Simulation summary

Calculations on an As substitutional on Se (As<sub>Se</sub>) in ordered CdSe<sub>0.5</sub>Te<sub>0.5</sub> in Pmc2<sub>1</sub> (1 in 8) with r2SCAN+D3(BJ)-ATM (remark: doubtful: it includes the strain energy of another functional's geometry) yield an energy of substitution of 2.12 eV.
With PBEsol, we obtain for Pt<sub>2</sub>TaSi<sub>3</sub> in Pmc2<sub>1</sub> a K<sub>0</sub> of 200 GPa.
Calculations on a neutral Fe monovacancy (V<sub>Fe</sub>) (site 2 of 2) in angelellite (Fe<sub>4</sub>As<sub>2</sub>O<sub>11</sub>) in P-1 (34-atom cell) with r2SCAN+rVV10 (remark: not the ground state) yield a total spin moment per cell of 32 μB and a largest local magnetic moment (spin contribution) of 4.028 μB.
With PBEsol, we obtain for a Na substitutional on Al (Na<sub>Al</sub>) in aluminum nitride (1 in 24) an energy of substitution of 7.27 eV.
Calculations on Na substituting for Sn in D019 Ti3Sn in P63/mmc (1 in 6) with r2SCAN yield a DOS near E<sub>F</sub> (about ±0.4 eV) of 1.075 states/eV per atom.
Calculations on a neutral H interstitial in VNi14Ga in P4/mmm (32-atom cell) with N12 yield a DOS near E<sub>F</sub> (about ±0.4 eV) of 1.432 states/eV per atom, a spin polarisation near the Fermi level of -25.26 %, a total spin moment per cell of 6.793 μB and a largest local magnetic moment (spin contribution) of 0.519 μB.
Calculations on a Co substitutional on Ru (Co<sub>Ru</sub>) in RuYP in P-62m (1 in 9) with r2SCAN yield a length of lattice vector a of 6.798 Å, a c of 3.790 Å, an average distance from the impurity site to the 12 nearest atoms of 2.839 Å and a lattice volume change on a per-atom basis of -0.661 %.
Calculations on a neutral Ge monovacancy (V<sub>Ge</sub>) (site 8 of 8) in Sn<sub>3</sub>Ge<sub>8</sub>Si in Cm (36-atom cell, from the pure elements) with PBEsol yield an E<sub>f</sub> of 1.21 eV.